DFT results

- cubic ordered In$_{0.75}$Al$_{0.25}$As [No. 215], Pb dopant on an Al site, ordered alloy, elemental reference states for all atomic chemical potentials: rev-vdW-DF2 with HSE06 band edges (remark: not checked against measurements) defect formation energy at mid-gap 1.65 eV, defect charge state q (E$_{F}$ at midgap) 1 e
- cubic ordered AlSb$_{0.75}$As$_{0.25}$ [No. 215], Bi dopant on a Sb site, ordered alloy, elemental reference states for all atomic chemical potentials: HSE06 (remark: not checked against measurements) defect formation energy at mid-gap 0.59 eV, defect charge state q (E$_{F}$ at midgap) 0.00 e, defect formation energy at the valence band maximum (q = 0) 0.59 eV